TASK predicts that tetragonal Zn2InPN4 (I-4, No. 82) has a conduction-band effective mass of 0.27 m_e.
TASK gives trigonal MgCd2Hg3Te6 (P3m1, No. 156) a conduction-band effective mass of 0.07 m_e.
LDA gives K2CdSiO4 (I-4) a conduction-band effective mass of 0.45 m_e.
AM05 gives tetragonal BaYS2F (P4/mmm, No. 123) a conduction-band effective mass of 0.35 m_e.
TASK predicts that orthorhombic Na3Ba2CaP2Sb (Amm2, No. 38) has a conduction-band effective mass of 0.45 m_e.
r2SCAN gives monoclinic Ba4ZnCdAs4 (Cm, No. 8) (remark: doubtful: this method may have relaxed the cell to another structure than the given one) a conduction-band effective mass of 0.17 m_e.
TASK gives rhombohedral Na2SrSnCl6 (R3, No. 146) a conduction-band effective mass of 2.88 m_e.
PBEsol gives CsRbLi2Br4 (Amm2) a conduction-band effective mass of 0.36 m_e.
r2SCAN predicts that trigonal La6Cu2SiGeSe14 (P3, No. 143) has a conduction-band effective mass of 1.05 m_e.
PBEsol gives monoclinic Mg2HgN2 (C2/m, No. 12) a conduction-band effective mass of 0.28 m_e.
r2SCAN+rVV10 gives trigonal cesium hexabromozirconate (Cs2ZrBr6) (P-3m1, No. 164) (remark: doubtful) a conduction-band effective mass of 1.95 m_e.
r2SCAN gives Sn5SSeTe3 (Cm) (remark: doubtful: the gap is so narrow that the bands may be inverted) a conduction-band effective mass of 0.13 m_e.
r2SCAN predicts that rhombohedral InGaAl3As5 (R3m, No. 160) has a conduction-band effective mass of 0.10 m_e.
MVS predicts that Zr3Se2SH3Cl3 (Cm) (remark: doubtful) has a conduction-band effective mass of 1.00 m_e.
mBEEF gives rhombohedral Al4BiAsSb2 (R3m, No. 160) a conduction-band effective mass of 0.11 m_e.
PBEsol gives cubic Rb2MgHgF6 (Fm-3m, No. 225) a conduction-band effective mass of 0.56 m_e.